When orthorhombic V₂Pt(001) surface (Fmmm) (slab thickness = 11.7 Å) is calculated with MGGAC, the density of electronic states g(E) within roughly 0.2 eV on either side of the Fermi level is 1.333 states/eV per atom.
When the (10-10) surface of Ba2MgAu6Al (R-3m) (7.9 Å film) is calculated with DFT (PBEsol), the density of electronic states g(E) within roughly 0.2 eV on either side of the Fermi level is 0.382 states/eV per atom.
When the (010) surface of TaNb3C2 (Pmn21) (10.9 Å film) is calculated with DFT (PBEsol), the density of electronic states g(E) within roughly 0.2 eV on either side of the Fermi level is 0.679 states/eV per atom.
When tetragonal CrIr₂Zn(110) surface (P4/mmm) (slab thickness = 9.6 Å) is calculated with DFT (PBEsol), the density of electronic states g(E) within roughly 0.2 eV on either side of the Fermi level is 0.727 states/eV per atom.
When a (110) slab of CoPtCuAl₅ (t ≈ 8 Å, outermost Al atoms replaced with In) is calculated with DFT (PBEsol), the density of electronic states g(E) within roughly 0.2 eV on either side of the Fermi level is 0.449 states/eV per atom.
When hexagonal CoAl₃ (P6₃/mmc) is calculated with rVV10, the density of electronic states g(E) within roughly 0.2 eV on either side of the Fermi level is 0.202 states/eV per atom.
When the (100) surface of BaNiGa3 (I4mm) (11.0 Å film) is calculated with GAM, the density of electronic states g(E) within roughly 0.2 eV on either side of the Fermi level is 0.740 states/eV per atom.
We ran HSE06 hybrid DFT on Y3NiSn5 (P-62m) and found that its density of electronic states g(E) within roughly 0.2 eV on either side of the Fermi level is 0.448 states/eV per atom.